- CaCu5-type SrCu<sub>5</sub> (P6/mmm): r2SCAN (remark: without LO-TO splitting) top optical phonon 244 cm-1
- orthorhombic Hg<sub>3</sub>SeS<sub>2</sub> (Cmc2<sub>1</sub>): r2SCAN+rVV10 (remark: without LO-TO splitting) top optical phonon 278 cm-1
- ferric vanadate-II: r2SCAN+U (remark: without LO-TO splitting) top optical phonon 927 cm-1
- VAs (Cmcm): r2SCAN (remark: without LO-TO splitting) top optical phonon 327 cm-1
- orthorhombic La<sub>3</sub>SiN<sub>4</sub>F (Pnma): r2SCAN (remark: without LO-TO splitting) top optical phonon 853 cm-1
- triclinic AlPSe<sub>3</sub>S (P1): r2SCAN+rVV10 (remark: without LO-TO splitting) top optical phonon 510 cm-1
- orthorhombic Ca<sub>2</sub>Cr<sub>2</sub>O<sub>5</sub> (Ima2): r2SCAN+U (remark: without LO-TO splitting) top optical phonon 799 cm-1
- tetragonal Na<sub>2</sub>Li(NH<sub>2</sub>)<sub>3</sub> (P4<sub>2</sub>/m): r2SCAN (remark: without LO-TO splitting) top optical phonon 3499 cm-1
- trigonal ordered Mg<sub>0.5</sub>Cd<sub>0.5</sub>Te (P3m1): r2SCAN+rVV10 (remark: without LO-TO splitting) top optical phonon 221 cm-1
- monoclinic MgV<sub>3</sub>O<sub>8</sub> (C2/c): r2SCAN+U (remark: without LO-TO splitting) top optical phonon 1053 cm-1
- rhombohedral AgBiSe2 (R-3m): r2SCAN (remark: without LO-TO splitting) top optical phonon 156 cm-1
- hexagonal V<sub>2</sub>CAs (P6<sub>3</sub>/mmc): r2SCAN (remark: without LO-TO splitting) top optical phonon 638 cm-1